[DFT-r2SCAN] MoPt3 (P4/mmm): lattice constant a = 2.755 Å, c-axis length = 8.014 Å [observed: a = 3.897, c = 3.936 Å]